Calculations on MoS4 [Pm] with r²SCAN+rVV10 yield a cell volume per atom of 23.5 Å^3/atom.
Calculations on monoclinic Mn-Co-Ni compound Mn2CoNi2 [C2/m] with DFT-r2SCAN yield a cell volume per atom of 11.7 Å^3/atom.
Calculations on orthorhombic chromium osmium oxide (CrOsO4) [Pnc2] with DFT-r2SCAN yield a cell volume per atom of 10.2 Å^3/atom.
Calculations on trigonal Cr6Ge3Sb2SiTi6 [P31m] with DFT-r2SCAN yield a cell volume per atom of 15.9 Å^3/atom.
Calculations on orthorhombic barium copper titanium telluride (BaCuTiTe3) [Cmcm] with DFT-PBEsol yield a cell volume per atom of 26.8 Å^3/atom.
Calculations on K2Cu3O4 [C2/m] with r²SCANh yield a cell volume per atom of 12.5 Å^3/atom.
With DFT-r2SCAN, we obtain for Ir2O2F3 [Imm2] a cell volume per atom of 11.7 Å^3/atom.
With DFT-r2SCAN, we obtain for trigonal Tc-Ag-Zn compound TcAg2Zn [P-3m1] a cell volume per atom of 15.6 Å^3/atom.